Calculations on an O atom (bonded to 2 In and 1 Ga; 2.67 Å from the defect) at interstitial H (charge -1; as H on metal; nearest metals Zn at 1.7 Å, In at 1.9 Å, In at 2.8 Å, Zn at 3.0 Å and Zn at 3.2 Å) in non-crystalline In–Ga–Zn oxide with [In]:[Ga]:[Zn] = 3:1:2 with r2SCAN meta-GGA (remark: such values missed their lab check; a learned potential made the glass; usually not the lowest form at this charge; includes a lasting rearrangement of the glass) yield a ¹⁷O quadrupolar coupling constant C_Q of 5.59 MHz and an EFG tensor asymmetry of 0.47. Calculations on an O atom (bonded to 2 In and 1 Ga; 3.00 Å from the defect) at an O vacancy holding one H (charge -1; as H on metal; the missing O was bonded to 3 In; nearest metals In at 1.8 Å, In at 1.9 Å, In at 2.1 Å, Ga at 3.5 Å and In at 3.7 Å) in non-crystalline In–Ga–Zn oxide with [In]:[Ga]:[Zn] = 3:1:1 with HSE06 on r²SCAN geometries (remark: such values missed their lab check; a learned potential made the glass; it may ionize in a larger cell; metals trap two of the electrons, and in HSE06 such forms are almost never as stable as charge +1) yield a ¹⁷O quadrupolar coupling constant C_Q of 5.55 MHz. With optB88-vdW//r²SCAN+rVV10, we obtain for the reaction O-H* + Ru(tmm)(CO)3 → O-Ru(CO)3(tmm·H)* (Ru(tmm)(CO)3 = tricarbonyl(trimethylenemethane)ruthenium) at a full inhibitor layer of tris(dimethylamino)(methyl)silane (bound by SiMe(NMe2)3 + H* → SiC5H15N2* + C2H7N; 1.4 per nm²), less one molecule per cell, on amorphous SiO2 with 4.1 OH per nm² (1.45 nm² cell) (remark: not checked against measurements; one patch of a glass that a learned potential made; the slab has a lower form) a transition-state energy referenced to the reactants at infinite separation of 0.04 eV, an activation energy E$_a$ referenced to the adsorbed state of 1.02 eV, an E$_{TS}$(inhibited) − E$_{TS}$(uninhibited), each at its best site of 0.14 eV and an adsorbed-product state energy with respect to the isolated reactants of -1.49 eV. Calculations on an O atom (bonded to 4 In; 3.09 Å from the defect) at an O vacancy (charge +2; the missing O was bonded to 4 In; nearest metals In at 2.2 Å, In at 2.4 Å, In at 2.4 Å, In at 2.7 Å and In at 4.0 Å) in amorphous In2O3 with LAK on r²SCAN geometries (remark: such values missed their lab check; a learned potential made the glass) yield a ¹⁷O quadrupolar coupling constant C_Q of -1.58 MHz. Calculations on antisite mixing between the sublattices of PtSi (Pnma) (long-range order parameter S = 0.50, with 1 fully ordered and 0 fully disordered) with r²SCAN on PBEsol geometries (remark: the perfect host distorts too; the lattice partly rebuilt itself on relaxing; a cell changed shape, which a film might not allow; not fully relaxed) yield an estimated relative weight of Si states in the Fermi-level PDOS of 22 % and an estimated relative weight of Pt states in the Fermi-level PDOS of 78 %. With r²SCAN+rVV10, we obtain for P21/c Hf$_{0.5}$Zr$_{0.5}$O$_2$ (polar-phase (001) in-plane lattice, ε$_∥$ = -3%, this phase in its lowest-energy epitaxial orientation, single quasirandom Hf$_{16}$Zr$_{16}$O$_{64}$ supercell) a crystal density of 8.331 g/cc and an effective polar optical phonon frequency of 374 cm⁻¹. With LAK on r²SCAN geometries, we obtain for an O atom (bonded to 1 Ga and 3 Zn at 1.93 to 2.17 Å) in amorphous ternary oxide containing gallium and zinc in a mole ratio of 1 to 5 (pristine, quenched model 1) (remark: such values missed their lab check; a learned potential made the glass) a ¹⁷O quadrupolar coupling constant C_Q of 2.86 MHz. Calculations on one N atom replacing one O atom in a-InGaZnO$_4$ (O site, original bond lengths Ga–O 1.85 Å, Zn–O 2.05 Å, In–O 2.16 and 2.55 Å) with HSE06 (relaxed in HSE06) (remark: a learned potential made the glass; not checked against measurements, and a related check on crystals missed; the RPA puts such levels lower in energy; one site in one model) yield an E$_c$ − ε(+/-) of 0.87 eV. Calculations on CH3CHCHC(CH3)O adsorbed on Co/Si-terminated CoSi(100) with rev-vdW-DF2 (remark: this method missed its lab check on binding energies) yield a harmonic-oscillator adsorption free energy at 10 Pa, 200 °C of -0.72 eV, a harmonic-oscillator adsorption free energy at 10 Pa, 300 °C of -0.41 eV and a harmonic-oscillator adsorption free energy at 10 Pa, 400 °C of -0.11 eV. With optB88-vdW//r²SCAN+rVV10, we obtain for the reaction N-H* + Hf(NMe2)4 → N-Hf(NMe2)3* + HNMe2 (Hf(NMe2)4 = tetrakis(dimethylamido)hafnium) at a full inhibitor layer of 2,2,6,6-tetramethyl-3,5-heptanedione (enol) (bound by Hthd + NH2* → C11H19O2* + NH3; 1.7 per nm²), less one molecule per cell, on a-Si$_3$N$_4$ surface bearing 4.3 NH$_2$ groups and 4.3 NH groups per nm² (1.16 nm² periodic slab model) (remark: not checked against measurements; its edge-sharing tetrahedra may be unusually reactive; one patch of a glass that a learned potential made; the reference layer relaxed to a lower form; the slab has a lower form) a transition-state energy referenced to the reactants at infinite separation of -0.17 eV, an activation energy E$_a$ referenced to the adsorbed state of 1.19 eV, an E$_{TS}$(inhibited) − E$_{TS}$(uninhibited), each at its best site of 0.77 eV, an adsorbed-product state energy with respect to the isolated reactants of -1.08 eV and a ΔE, separated reactants → separated products of -0.57 eV. With LAK on r²SCAN geometries, we obtain for a Zn atom (bonded to 4 O; 3.86 Å from the defect) at an O vacancy (charge +2; the missing O was bonded to 1 Ga and 2 Zn; nearest metals Zn at 2.5 Å, Zn at 2.5 Å, Ga at 2.9 Å, Ga at 3.1 Å and Ga at 3.4 Å) in amorphous ternary oxide containing gallium and zinc in a mole ratio of 1 to 2 (remark: such values missed their lab check; a learned potential made the glass; includes a lasting rearrangement of the glass) a ⁶⁷Zn quadrupole coupling C_Q (eQV_zz/h) of 29.0 MHz. Calculations on the gas-phase ion-pair formation e⁻ + In(C5Me5)Me2 → InMe2⁺ + C5Me5⁻ + e⁻ with ωB97M-V//ωB97X-D3(BJ) (remark: not checked against measurements) yield a thermochemical threshold at 0 K of 6.85 eV. Calculations on decomposition of adsorbed CNC to adsorbed CN and adsorbed atomic carbon on the Ni(111) surface with optB88-vdW//rev-vdW-DF2 (remark: not checked against measurements) yield a reaction energy at infinite separation of the adsorbed species of -0.43 eV. Calculations on the gas-phase dissociative electron attachment e⁻ + CuH(acac) → CuH⁻ + acac (acac: acetylacetonato) with ωB97M-V//ωB97X-D3(BJ) (remark: not checked against measurements) yield a thermochemical threshold at 0 K of 2.19 eV. Calculations on the gas-phase dissociative ionization e⁻ + IrCp(C2Me2)(CO) → Ir(C2Me2)(CO)⁺ + Cp + 2 e⁻ (C2Me2: 2-butyne) with PBE0-D3(BJ)//ωB97X-D3(BJ) (remark: not checked against measurements) yield a thermochemical threshold at 0 K of 10.73 eV. Calculations on the rhodium–xenon neutral-atom pair in isolation (energy: CM frame, scattering: classical, potential: repulsive part, state: lowest found) with scalar-relativistic ωB97M-V (remark: not checked against measurements) yield a momentum-transfer cross section at 100 eV of 5.42 Å², a momentum-transfer cross section at 300 eV of 3.55 Å², a momentum-transfer cross section at 1000 eV of 2.00 Å² and a momentum-transfer cross section at 3000 eV of 1.08 Å². Calculations on the reaction 1/2 F2(g) → F(surface) on initially bare Ir(111), after adsorbing 11.8 F per nm² (0.76 nm² cell) with RPBE//r²SCAN+rVV10 (remark: r2SCAN+rVV10 missed its lab check) yield a mean energy change of the reaction on going from zero to this coverage of -2.05 eV and an avg. reaction energy, initial coverage 7.9 nm⁻², final coverage as stated of -1.97 eV. With DD-PBE0 on HSE06 geometries, we obtain for Ge on Al's site next to a vacancy of O in alpha-Al2O3 (R-3c) (charge 0, spin 1/2, about C1 symmetry, nucleus: Ge with 3 O at 1.95 to 2.20 Å, part of the defect and with the most spin) a ⁷³Ge quadrupolar coupling constant of 57.5 MHz and a spin density integrated over the atom's Voronoi cell of 0.260 electrons. Calculations on scandium and tantalum co-doped tetragonal-phase ZrO$_2$ (P42/nmc), at 3.12% and 3.12% of cation sites, respectively (fully relaxed Zr$_{30}$ScTaO$_{64}$ supercell, one special quasi-random structure) with r²SCAN+rVV10 (remark: this method missed its lab check; functionals disagree widely) yield a tr(ε^S)/3 (static, relative) of 61.8, a smallest eigenvalue of the static ε$_r$ tensor at zero strain change of 18.8, an intermediate principal static dielectric constant at constant strain of 79.1 and a highest principal static k value at fixed strain of 87.4. Calculations on substitutional O on the S site in a freestanding pentagonal PdS$_2$ monolayer with rev-vdW-DF2 (remark: such values missed their lab check) yield an ε(0/-) − E$_v$ of 1.64 eV, an E$_c$ − ε(0/-) of -0.34 eV and a position of the 0/-1 defect transition level relative to E$_{vac}$ of -4.14 eV. With DFT-LDA, we obtain for Ca-Hf co-doped wurtzite GaN with 8.33% Ca and 8.33% Hf on the cation sites ((0001) film, +2% epitaxial strain, one Ga$_{40}$Ca$_4$Hf$_4$N$_{48}$ SQS supercell) (remark: the same calculation in r2SCAN+rVV10 missed its lab check) an ε$_∞$,⊥ of 6.15 and an out-of-plane optical dielectric constant (parallel to c) of 6.26. Calculations on Mo_2/GaAs(110) (clean surface) (lowest energy found, reactions with the surface allowed) with DFT (PBEsol) (remark: the same calculation in r2SCAN+rVV10 missed its lab check; it reacts with the surface, and a lower structure may well be missing) yield an energy gain per atom on clustering of isolated adatoms (positive if clustering is favourable) of 0.96 eV, an energy per atom above the bulk-metal reference of 2.35 eV and a mean adsorption energy per atom relative to free atoms (positive = exothermic) of 4.77 eV. Calculations on the reaction InMe3 → InMe2* + Me* (InMe3 = trimethylindium) on a-HfO$_2$ with an OH site density of 6.7 sites/nm² (at a gas pressure of 10 Pa, in a 1.19 nm² simulation cell) with transition-state theory on optB88-vdW//r²SCAN+rVV10 (remark: r2SCAN+rVV10 missed its lab check on sticking probabilities; one patch of a glass that a learned potential made; the saddle may be that of another motion; with estimated vibrations) yield a log10(k/s⁻¹) from the adsorbed state at 250 °C of 9.2. Calculations on the gas-phase ion-pair formation e⁻ + TaCl3(NH2) → TaCl3⁺ + NH2⁻ + e⁻ with r²SCAN-D4//ωB97X-D3(BJ) (remark: not checked against measurements) yield a thermochemical threshold at 0 K of 10.93 eV. With PBE0-D3(BJ), we obtain for the gas-phase reaction WOI2 → WOI + I (remark: not checked against measurements) a ΔH$_{rxn}$ at 298 K of 320.3 kJ mol⁻¹ and a ΔS$_{rxn}$ (298 K, 1 bar) of 132 J/(mol K). Calculations on an O atom (bonded to 3 In; 3.87 Å from the defect) at an O vacancy (charge +2; the missing O was bonded to 1 In and 3 Zn; nearest metals Zn at 2.0 Å, Zn at 2.0 Å, Zn at 2.3 Å, In at 2.7 Å and In at 3.3 Å) in amorphous ternary oxide containing indium and zinc in a mole ratio of 2 to 1 with HSE06 on r²SCAN geometries (remark: such values missed their lab check; a learned potential made the glass) yield a ¹⁷O quadrupolar coupling constant C_Q of 3.86 MHz. With scalar-relativistic MP2, we obtain for the potassium–platinum neutral-atom pair in isolation (state: lowest found, energy reference: free atoms) (remark: not checked against measurements) an E$_{int}$ at R = 0.4 Å of 3945.7 eV, an E$_{int}$ at R = 0.45 Å of 2782.4 eV, an E$_{int}$ at R = 0.5 Å of 2010.8 eV, an E$_{int}$ at R = 0.6 Å of 1122.9 eV, an E$_{int}$ at R = 0.7 Å of 656.5 eV and an E$_{int}$ at R = 0.8 Å of 387.1 eV. With r2SCAN meta-GGA, we obtain for In2O3 (Ia-3) with Cl on 4.17% of the O sites (1.9×10²¹ cm⁻³) (periodic array of neutral dopants, at the undoped r2SCAN lattice, no spin-orbit coupling) (remark: the same calculation in HSE06 missed its lab check) a calculated energy gap change of the dopant-free host with an equal number of excess electrons in a homogeneous neutralizing background of -0.041 eV, a blue shift of the absorption edge of the undoped host at the same electron concentration in jellium of 1.685 eV, a conductivity effective mass of the undoped host with an equal electron concentration in jellium of 0.462 m_e and an unscreened plasma energy E$_p$ of the undoped host with an equal conduction-electron density on a uniform positive background of 2.39 eV. Calculations on the aqueous conversion of [ReO3Cl(H2O)2] (distorted octahedral, singlet) to [ReO3Cl] (tetrahedral, singlet) (balanced by liquid water) with PBE0-D3(BJ)/SMD//B3LYP-D4 with no outer waters (remark: not checked against measurements) yield a ΔG°(25 °C) of -6.1 kJ mol⁻¹. Calculations on a surface Mo atom (bonded to H, O and 10 Mo; 1.1 Å below the adsorbate-free surface's top heavy atom) beside reacted HF (split into F (on Mo) and H (on Mo)) on O-covered Mo(110) (0.50 ML, threefold sites, 2×1) (adsorbate coverage of 0.89 per nm²) with PBEsol ΔSCF on r²SCAN+rVV10 geometries (remark: its lab check passed, but had no case like this; other products may be lower) yield a Mo 3d5/2 core-level binding energy relative to E$_F$ (calibrated against one experimental peak) of 228.06 eV and a Mo 3d5/2 binding energy shift relative to the substrate peak of 0.16 eV. Calculations on one impact of a neutral 8 eV He atom on W(100) without adsorbates (incident along the normal, on a line that passes 1.27 Å from W at the top and 1.01 Å from W 1.5 Å below the top, slab at 0 K) with r²SCAN molecular dynamics (remark: the error in the total energy is over a tenth of the energy lost; one trajectory, not a mean) yield a kinetic energy of the remaining atoms at the end of the simulation (122 fs) of 0.17 eV, a change in potential energy ΔU at the end of the trajectory, t = 122 fs of 0.22 eV and an energy dissipated by the damping representing the surrounding solid by the end of the 122 fs run of 0.03 eV. Calculations on the reaction SiH2(NEt2)2 → C8H21N2Si* + H* (by C-H scission; SiH2(NEt2)2 = bis(diethylamino)silane) on clean (111) facet of Cu (1.48 nm² periodic slab model) with RPBE//r²SCAN+rVV10 (remark: not checked against measurements) yield an adsorbed-product state energy with respect to the isolated reactants of 1.49 eV.